Calculated properties

1. Ca2Pt3O8 (space group C2/m): hybrid DFT (HSE06) calculated smallest direct gap 3.28 eV
2. YBiO3 (space group R3c): DFT (r2SCAN) compression modulus 48 GPa
3. Ni4Al3Si (space group R3): DFT (r2SCAN) average volume per atom 12 Å3/atom
4. ZnSO4 (space group F-43m): r2SCAN+rVV10 density 2.28 g/cm3, formation energy with respect to competing phases 151 meV per atom, cohesion energy 4.13 eV per atom [expt.: ZnSO4 (Pnma): cohesive energy 2389 kJ/mol (atomisation enthalpy at 298 K); ZnSO4 (zinkosite, Pnma): density 3.883 g/cm³ (298 K)]
5. Rb4SnO3 (space group Pbca), potassium substituting for tin: r2SCAN+rVV10, against HSE06's band edges acceptor level above the VBM 0.84 eV, ionisation energy of the defect's deepest level with respect to the closer band edge 0.84 eV
6. ScMnGe2 (space group Pbam): DFT (r2SCAN) maximum local moment m_max 3.23 Bohr magnetons, Js 0.00 T, abs((N_↑ − N_↓)/(N_↑ + N_↓)) at EF 0.00 %, energy by which FM order is favored over the best competing order -32 meV per magnetic atom
7. La3Ga (space group Pm-3m), (311) surface plane: DFT (r2SCAN) surface energy per unit area 0.8 J/m^2
8. wurtzite CdSe: the study of doping limits (r2SCAN+rVV10, against HSE06's band edges) n-type doping limit below the conduction band minimum -0.858 eV, p-type dopability limit above the valence band edge -0.22 eV